- O vacancy with added N near the amorphous Al₂O₃/amorphous InGaZn₄O₇ interface, at a depth of 0.7 Å in amorphous Al₂O₃ from interface 1: r²SCAN (remark: one site in one model; includes a wider rearrangement of the stack; not checked against measurements) energy gain on capture of a free N atom (positive if bound) without change of the charge state +1 3.57 eV, energy gain on capture of a free N atom (positive if bound) without change of the charge state 0 5.74 eV
- zinc blende BP, W_B, at the chemical-potential limit giving the lowest formation energy, Δμ(W) = -0.43 eV, Δμ(B) = -0.56 eV (elemental references): r2SCAN with HSE06 band edges (remark: not converged with the cell's size; an unsure finite-size correction; not checked against measurements) formation energy at the VBM for charge state +3 5.78 eV
- a single Ir adatom on bare TiN(100), unreacted with the surface: RPBE (remark: the same calculation in r2SCAN+rVV10 missed its lab check) single-atom adsorption strength relative to the gas-phase atom (higher = more strongly bound) 3.90 eV
- bixbyite In₂O₃ (Ia3̄, #206), Ca_In, charge +1, spin 1, on the In site with 6 O at a mean 2.18 Å, about Ci symmetry: PBEsol on HSE06 geometries (remark: a lower, rearranged state exists) net unpaired spin on all calcium atoms combined -0.01 electrons, net unpaired spin on all indium atoms combined -0.03 electrons, net unpaired spin on all oxygen atoms combined 2.04 electrons
- amorphous SiO₂ with 4.1×10¹⁴ OH/cm², ZrCl4 adsorbed, surface cell area 1.45 nm²: HSE06-D3(BJ)//r2SCAN+rVV10 (remark: not checked against measurements; one patch of a glass that a learned potential made; the slab has a lower form) molecular adsorption energy (negative if bound) -1.36 eV
- amorphous InGaZnO4, O atom (bonded to 2 In, 1 Ga and 1 Zn; 3.99 Å from the defect) at an O vacancy holding one H (charge +1; as H on metal; the missing O was bonded to 2 Ga and 1 Zn; nearest metals Zn at 2.2 Å, Ga at 2.2 Å, Ga at 2.4 Å, Zn at 2.8 Å and Ga at 3.2 Å): r²SCAN (remark: not checked against measurements; a learned potential made the glass; without the cell's charged background, about 0.2 eV higher per unit of positive charge; with the core hole its sign may differ) O 1s XPS binding energy shift (initial-state approximation) referenced to the mean of all O sites in the defect-free film 0.13 eV, O 1s binding energy shift in the initial-state approximation, relative to the same atom without the defect 0.08 eV
- reaction Sc(Cp)* + H* → Sc* + CpH* on Sc/Si-terminated ScSi(010) (axes c < a < b): optB88-vdW//rev-vdW-DF2 (remark: the same calculation in rev-vdW-DF2 missed its lab check; the program warned about an electronic state; the saddle is only one stage's, and another may be higher; DFT didn't follow the whole path) activation energy E_a (reference: reactants adsorbed separately) 2.14 eV
- one cobalt atom on free-standing monolayer 1H-MoTe₂ with oxygen in place of one tellurium of the upper face: HSE06+rVV10 on r2SCAN+rVV10 geometries (remark: not checked against measurements) top-to-bottom penetration barrier (E_b) from the as-landed adsorbed state 1.15 eV, through-layer migration barrier for an atom landing on the lower face, relative to its landing site 0.93 eV, trans-sheet penetration energy barrier measured from the deepest adsorption or binding site 1.28 eV
- an isolated pair of neutral Al and Pt atoms, lowest electronic state found: scalar-relativistic r2SCAN HOMO eigenvalue at an interatomic distance of 1.2 Å -4.18 eV, HOMO eigenvalue at an interatomic distance of 1.3 Å -4.26 eV, HOMO eigenvalue at an interatomic distance of 1.4 Å -4.43 eV, HOMO eigenvalue at an interatomic distance of 1.5 Å -4.62 eV, HOMO eigenvalue at an interatomic distance of 1.6 Å -4.77 eV, HOMO eigenvalue at an interatomic distance of 1.8 Å -5.00 eV
- clean (110) surface of tungsten, reaction [C4H7O]* + Ru(tmm)(CO)3 → [C4H7O]Ru(tmm)(CO)2* + CO (Ru(tmm)(CO)3 = tricarbonyl(trimethylenemethane)ruthenium) at a full inhibitor layer of butanal (bound by butanal → C4H7O* + ½ H2; 4.0 per nm²), 1.48 nm² slab cell, gas phase at 10 Pa: transition-state theory on r2SCAN+rVV10 (remark: not checked against measurements; from a constrained structure, not a true saddle; the final products' energy is unknown; with estimated vibrations) log10 of the site-normalized net reaction rate in s⁻¹ at 150 °C, with competing channels neglected -33.1, log10 of the site-normalized net reaction rate in s⁻¹ at 250 °C, with competing channels neglected -27.4, log10 of the site-normalized net reaction rate in s⁻¹ at 350 °C, with competing channels neglected -23.5
- In-Ga-Zn oxide (amorphous, 2:1:2 metal atomic ratio), Ga atom (bonded to 4 O; 3.52 Å from the defect) at interstitial H (charge -1; as a hydroxyl; nearest metals Ga at 2.5 Å, Ga at 2.6 Å, Zn at 2.7 Å, Zn at 2.7 Å and Zn at 3.0 Å): r²SCAN (remark: such values missed their lab check; a learned potential made the glass; it may ionize in a larger cell; metals trap two of the electrons, and in HSE06 such forms are almost never as stable as charge +1; includes a lasting rearrangement of the glass) ⁷¹Ga C_Q -15.7 MHz, quadrupolar asymmetry 0.55
- otherwise H-covered Si(001)-2×1, reaction SnCl2(g) → SnCl2* (addition to dangling bonds; the Sn atom bridges the two sites) at the two atoms of one dimer (bare Si and bare Si), 2.36 nm² cell: HSE06-D3(BJ)//r2SCAN+rVV10 (remark: not checked against measurements; one of the step's bonds has already formed) initial-state adsorption energy ΔE_ads (negative if energetically favourable) -1.59 eV
- amorphous Al₂O₃ with 7.2×10¹⁴ OH/cm², reaction MoCl5 → MoCl4* + Cl* at a full inhibitor layer of pivalic acid (bound by tBuCOOH + OH* → C5H9O2* + H2O; 3.6 per nm²), less one molecule per cell,, 1.11 nm² slab cell, gas phase at 10 Pa: transition-state theory on HSE06-D3(BJ)//r2SCAN+rVV10 (remark: not checked against measurements; a surface atom is drawn up, over an unknown barrier; from a constrained structure, not a true saddle; in the adsorbed product the ligand only bridges to the surface; one patch of a glass that a learned potential made; other bonds change too; the constraint may raise the top; the slab has a lower form; with estimated vibrations) log10 of the site-normalized net reaction rate in s⁻¹ at 250 °C, with competing channels neglected -1.5, log10 of the site-normalized net reaction rate in s⁻¹ at 400 °C, with competing channels neglected -1.7, log10 of the site-normalized net reaction rate in s⁻¹ at 550 °C, with competing channels neglected -1.8
- aluminum at the coincidence-lattice interface of rhodium (111) with the nitrogen-terminated (111) face of TiN, minimum-energy site, areal solute density 1/1.00 nm⁻², commensurate 16:13 surface cells, θ = 13.9°, ε(TiN) = -0.4%, -0.4%: r²SCAN (remark: an idealized interface, with no sites tried inside the TiN) shortest Al-Rh distance from the solute 2.63 Å, Bader charge of the Al solute 2.15 e, Hirshfeld magnetic moment of the aluminum solute 0.00 μB, Al solute Voronoi volume 13.5 Å3
- Os (P6₃/mmc, #194), substrate-free layer, 1.1 nm thick, parallel to the (112̄0) plane, 8 monolayers, 300 K, transport along [11̄00]: PBEsol + non-self-consistent spin-orbit coupling on rescaled r2SCAN geometries (remark: not checked against measurements; the relaxation wasn't fully converged; functionals differ widely on its moments) conductance per unit width in the ballistic limit 7.19 G₀/nm, area-specific ballistic conductance G_bal/A 0.510 ×10¹⁵ S/m², ballistic conductance per unit area normalised by its bulk value 0.467, conductivity normalised by its bulk value at the same constant τ 0.123
- two-atom system of uncharged I and Ba in free space, ΔE = E_pair − ΣE_atom, lowest electronic state identified: scalar-relativistic LDA (remark: not checked against measurements) two-body interaction energy at 1.4 Å separation 82.57 eV, two-body interaction energy at 1.5 Å separation 59.01 eV, two-body interaction energy at 1.6 Å separation 42.56 eV, two-body interaction energy at 1.8 Å separation 20.43 eV, two-body interaction energy at 2 Å separation 8.285 eV, two-body interaction energy at 2.2 Å separation 1.855 eV
- gas-phase reaction GaCl2(OiPr) → GaCl2(OH) + propene: r2SCAN-D4//PBE0-D3(BJ) (remark: not checked against measurements) ΔrH(298 K) 65.4 kJ mol⁻¹
- one copper atom on an unsupported, defect-free monolayer of 1T-HfS₂: HSE06+rVV10 on r2SCAN+rVV10 geometries (remark: not checked against measurements; may not be converged) barrier to cross the sheet from its landing position 2.79 eV
- gaseous SnCl4(SMe2)⁻, doublet, anion of: tetrachloro(dimethyl sulfide)tin: ωB97X-D3(BJ) E_ZPE 2.221 eV
- Ge segregant at the Σ3 (111)[11̄0] STGB in bcc Mo, best interstitial site found, one segregated atom per 0.69 nm² of boundary plane: r²SCAN (remark: this method missed its lab check) solute segregation energy, referenced to a substitutional site in bulk Mo (negative values favour segregation) -0.36 eV
- N2H4 adsorbed on Ge(100)-(2×1), with one H on each dimer atom, coverage 0.78 per nm², intact: rev-vdW-DF2//r2SCAN+rVV10 (remark: not checked against measurements) electronic adsorption energy ΔE_ads, exothermic negative -0.27 eV
- amorphous In-Ga-Zn oxide (In:Ga:Zn = 4:1:1), In atom (neighbours O at 2.12, 2.14, 2.15, 2.19 and 2.21 Å; H at 1.95 Å; nearest metal Ga at 3.09 Å; 1.95 Å from the defect) at an O vacancy holding one H (charge +1; as H on metal; the missing O was bonded to 3 In and 1 Ga; nearest metals In at 2.2 Å, In at 2.3 Å, Zn at 2.8 Å, In at 2.8 Å and Ga at 3.3 Å): r²SCAN (remark: such values missed their lab check, which had only other elements; a learned potential made the glass) ¹¹⁵In C_Q 66 MHz, quadrupolar asymmetry 0.55
- Al₂O₃-covered 4H-SiC(0001), mean line of the regular Al atoms inside the amorphous Al2O3 in a stack: HSE06 ΔSCF (remark: one small model of the interface) Al 2p core-electron binding energy (CEBE) from the 4H-SiC VBM, with one-line calibration to experiment 74.03 eV
- amorphous In-Ga-Zn oxide (In:Ga:Zn = 1:1:2), In atom (neighbours O at 2.09, 2.11, 2.17, 2.20 and 2.23 Å; nearest metal In at 3.06 Å; 4.45 Å from the defect) at an O vacancy (charge +1; the missing O was bonded to 2 In and 2 Zn; nearest metals Zn at 2.0 Å, In at 2.1 Å, In at 2.3 Å, Zn at 2.5 Å and In at 3.2 Å): HSE06 on r2SCAN geometries (remark: not checked against measurements; a learned potential made the glass; this method's Ga and In couplings were 30 to 70% too small in two measured radicals; the isotropic part lacks core polarization; this form is never the stable one in HSE06) ¹¹⁵In isotropic hyperfine coupling constant 151 MHz, ¹¹⁵In A-tensor principal value (smallest by absolute value) 148 MHz, principal ¹¹⁵In hyperfine coupling constant of intermediate magnitude 148 MHz, principal ¹¹⁵In hyperfine coupling constant of greatest magnitude 156 MHz
- C–N bond scission in CN* to give C* and N* on Rh(111) at a precoverage of 4.0 C/nm², supercell area of 1.01 nm²: r2SCAN+rVV10//rev-vdW-DF2 (remark: not checked against measurements; the layer rearranges into a higher form than its reference, and a lower one may exist; the slab's lower magnetic state isn't used) reaction energy with each species adsorbed separately 0.25 eV
- Si vacancy on the Pd/Si-terminated (101̄0) surface of Fe₂P-type Pd₂Si, unreconstructed surface, lowest-energy termination: r²SCAN (remark: not checked against measurements; the vibrations may not be converged with the k-points; the crystal distorts easily, so it may depend on the cell; may be far off, as the crystal is nearly unstable) Vineyard pre-exponential factor of the jump rate along [001] 15 THz
- Si–Si hydrolysis of SiH(SiH₃)(OH)-SiH₃ (silicon cluster model, aqueous, H₃PO₄-assisted), 3 additional explicit water molecules, 1 M etchant, associative mechanism: PBE0-D3(BJ)/SMD//B3LYP-D4 (remark: this method missed its lab check) maximum Gibbs energy rise from the reactants or any minimum to a later transition state at 25 °C 102.7 kJ mol⁻¹, log10(k_Eyring/s⁻¹) per bond at 25 °C with 1 mol/L etchant -5.2
- gas-phase reaction [Lu(OH)3]2 → 2 Lu(OH)3: ωB97M-V//PBE0-D3(BJ) (remark: not checked against measurements) Δ_dissH(298 K) 290.3 kJ mol⁻¹, reaction Gibbs energy, Δ_rG, at T = 298 K and p = 1 bar 238 kJ mol⁻¹, reaction Gibbs energy, Δ_rG, at T = 500 K and p = 1 bar 200 kJ mol⁻¹, reaction Gibbs energy, Δ_rG, at T = 700 K and p = 1 bar 163 kJ mol⁻¹
- reaction AlCpI2* → AlI2* + (Cp)* on Al/Ni-terminated NiAl(110): rev-vdW-DF2 transition-state Al–C bond length for the bond being broken 2.95 Å, ν_imag of the transition state (magnitude, slab frozen) 23 cm⁻¹, q_Bader(ads) at the TS -0.59 e, ΔE_ZPE‡ for the forward reaction -0.04 eV
- an extra Cu atom in hydrogenated amorphous silicon carbonitride (SiCN:H) with 21% H, mean over cells' lowest sites: HSE06 on r2SCAN geometries (remark: not checked against measurements; the glass is a bond-switching model; the guest binds to a flaw of the glass in some cells; charge or spin leaves the guest in some cells) (0/1−) charge transition level above the VBM 2.17 eV
- gas-phase reaction SiCl3(NEtMe) → SiCl3(NHMe) + C2H4: PBE0-D3(BJ) magnitude of the imaginary vibrational frequency at the first-order saddle point 2075 cm⁻¹, length of the C-H bond being cleaved at the first-order saddle point 1.411 Å, length of the N-C bond being cleaved at the first-order saddle point 1.987 Å, interatomic distance between nitrogen and hydrogen in the transition state, for the bond that forms 1.338 Å
- bare amorphous HfO₂ surface, reaction Hf(acnac)2* + Hacnac(g) → Hf(acnac)3* + H* (on O) (acnac = 4-iminopent-2-en-2-olate) at a top Hf atom (originally bonded to 5 O), 1.19 nm² supercell: HSE06-D3(BJ)//r2SCAN+rVV10 (remark: not checked against measurements; a state may be metastable; crowded by its periodic images; one patch of a glass that a learned potential made) reaction energy ΔE for taking up the ligand -1.38 eV